First-principles data

Al2Ba2CaP4 [C2/m, #12], at 300 K | r2SCAN+rVV10 | frequency below which heat is carried (50%): 53 cm-1 | frequency below which heat is carried (90%): 197 cm-1
SrCaF4 [P4/mmm], at 300 K | DFT-r2SCAN | frequency below which heat is carried (50%): 80 cm-1 | frequency below which heat is carried (90%): 242 cm-1
Ni2O7Y2 [Fd-3m, #227], at 600 K | r2SCAN+U | frequency below which heat is carried (50%): 74 cm-1 | frequency below which heat is carried (90%): 288 cm-1
ClLuO3Se [Pnma, #62], at 600 K | DFT-r2SCAN | frequency below which heat is carried (50%): 45 cm-1 | frequency below which heat is carried (90%): 171 cm-1
ordered In0.5Al0.5N [I-42d, #122], at 600 K | DFT-r2SCAN | frequency below which heat is carried (50%): 70 cm-1 | frequency below which heat is carried (90%): 154 cm-1
V3As2O9 [P4bm], at 600 K | r2SCAN+U+rVV10 | frequency below which heat is carried (50%): 65 cm-1 | frequency below which heat is carried (90%): 256 cm-1
LaMoO4 [Cmcm], at 600 K | r2SCAN+U | frequency below which heat is carried (50%): 61 cm-1 | frequency below which heat is carried (90%): 479 cm-1
BaMn2O5Sr [P4/mmm, #123], at 300 K | r2SCAN+U | frequency below which heat is carried (50%): 69 cm-1 | frequency below which heat is carried (90%): 264 cm-1
Ag2CdS4Sn [Pmn21, #31], at 300 K | r2SCAN+rVV10 | frequency below which heat is carried (50%): 25 cm-1 | frequency below which heat is carried (90%): 98 cm-1
BaSSe2 [P-421m, #113], at 300 K | r2SCAN+rVV10 | frequency below which heat is carried (50%): 39 cm-1 | frequency below which heat is carried (90%): 81 cm-1
ordered Sr0.5Ca0.5TiO3 [Pmc21, #26], at 300 K | DFT-r2SCAN | frequency below which heat is carried (50%): 119 cm-1 | frequency below which heat is carried (90%): 367 cm-1
BeP2 [C2/c, #15], at 600 K | DFT-r2SCAN | frequency below which heat is carried (50%): 106 cm-1 | frequency below which heat is carried (90%): 215 cm-1
ordered Ba0.5Sr0.5Hf0.5Zr0.5O3 [P21, #4], at 300 K | DFT-r2SCAN | frequency below which heat is carried (50%): 121 cm-1 | frequency below which heat is carried (90%): 345 cm-1
Mg2O6SnV [P1, #1], at 600 K | r2SCAN+U | frequency below which heat is carried (50%): 78 cm-1 | frequency below which heat is carried (90%): 229 cm-1
MgO10P2Ti2 [P21/c, #14], at 600 K | DFT-r2SCAN | frequency below which heat is carried (50%): 82 cm-1 | frequency below which heat is carried (90%): 387 cm-1
GaNa3S3 [P21/c, #14], at 300 K | DFT-r2SCAN | frequency below which heat is carried (50%): 35 cm-1 | frequency below which heat is carried (90%): 157 cm-1